r2SCAN gives a Zn atom (bonded to 5 O; 3.62 Å from the defect) at an O vacancy holding one H (charge -1; as H on metal; the missing O was bonded to 1 Ga and 3 Zn; nearest metals Ga at 1.7 Å, Zn at 1.9 Å, Zn at 2.1 Å, Zn at 2.3 Å and Ga at 3.5 Å) in amorphous Ga-Zn-O with Ga:Zn = 1:2 (remark: not checked against measurements; a learned potential made the glass; metals trap two of the electrons, and in HSE06 such forms are almost never as stable as charge +1; without the cell's charged background, about 0.2 eV higher per unit of positive charge; with the core hole its sign may differ) an initial-state Zn 1s core-level shift (CLS) from the mean Zn binding energy in the defect-free film of -0.13 eV and a Zn 1s binding energy shift in the initial-state approximation, relative to the same atom without the defect of 0.03 eV.
r2SCAN+rVV10 predicts that the etch step (*Si)SiF3 + HCl(g) → *SiH + SiClF3(g) (HCl breaking the last Si-Si back bond; once the site has reacted with 2 HF) on H/Si(110) at a coverage of one H on every top-layer Si atom (lateral cell size: 1.25 nm²) (remark: may include the relief of strain in an etched pit) has a ΔZPE of reaction (isolated reactants to isolated products) of 0.05 eV.
r2SCAN+rVV10 gives a surface Si atom (bonded to 3 N, and to P of the adsorbate; 0.2 Å above the adsorbate-free surface's top heavy atom) beside intact adsorbed PH3 on clean (10-10) surface of β-Si₃N₄ (surface coverage 0.76 nm⁻²) a shortest Si–N bond length of 1.66 Å, a longest Si–N bond of 1.68 Å and a Si–P(ads) bond length of 2.34 Å.
rev-vdW-DF2 predicts that Ni(CH₂CHCH₂)₂* on Ni/Si-terminated NiSi(111) precovered with 2.6 N(CH₃)₂/nm² (periodic surface cell of 1.16 square nanometres) (remark: this method missed its lab check on clean surfaces; the layer rearranges into a higher form than its reference, and a lower one may exist; it binds differently on the clean surface) has a shift in adsorption energy vs. the clean surface (positive if weaker) of 1.59 eV.